Calculated properties

Cr$_{3}$Al (Pm-3n, no. 223) was studied in r2SCAN meta-GGA, where its formation energy per atom equals 0.1 eV/atom.

HfZrN$_{2}$O (I4mm, no. 107) was studied in DFT (PBEsol), where its incompressibility equals 161 GPa.

Within DFT-LDA, LiMnI$_{4}$ (P2/m, no. 10) (remark: doubtful: it includes the strain energy of another functional's geometry) is found to have a formation energy per atom of -0.9 eV/atom.

Within TM, SmAuO$_{3}$ (Pm-3m, no. 221) (remark: doubtful) is found to have a density of electronic states g(E) within roughly 0.2 eV on either side of the Fermi level of 1.669 states/eV per atom.

Within HSE06 hybrid DFT, MgHg2ZnSe4 (Ama2) is found to have a theoretical band-gap energy of 1.2 eV.

Within vdW-DF-C09, Zn3Hg2STe4 (R3m) is found to have a formation energy per atom of -0.2 eV/atom.

Ga4BN4As (R3m) (at 4 GPa) was studied in r2SCAN+rVV10, where its cell parameter a equals 2.985 Å, its unit cell dimension c equals 46.56 Å, its ρ$_{calc}$ equals 5.831 g/cc, its average nearest-neighbour interatomic distance equals 1.857 Å, its minimum distance from B to its nearest neighbors equals 1.495 Å and its longest B–neighbour distance in the first coordination sphere equals 1.495 Å.

NpAsSe (P4/nmm, no. 129) was studied in PBEsol+SOC, where its total magnetic moment per atom equals 1.1 μB/atom.

Within DFT (PBEsol), CaLa$_{2}$Ag$_{6}$ (P6/mmm, no. 191) (-1.6% uniaxial strain along [11-20]) is found to have a density of electronic states g(E) within roughly 0.2 eV on either side of the Fermi level of 0.785 states/eV per atom, a strain-induced change in total energy of 0.842 meV per atom and an applied uniaxial stress (σ > 0 for tension) of -0.782 GPa.

Within MS-B86bl, C40 TiSi$_{2}$ (+2% biaxial strain in the (10-10) plane) is found to have a density of electronic states g(E) within roughly 0.2 eV on either side of the Fermi level of 0.395 states/eV per atom.

MgGa2Se4 (P-42m) was studied in r2SCAN meta-GGA, where its volume equals 25 Å³ per atom.

Hg3Be5S7Se (P3m1) (+0.8% biaxial strain in the (10-10) plane) was studied in CAM-B3LYP, where its theoretical band-gap energy equals 4.0 eV.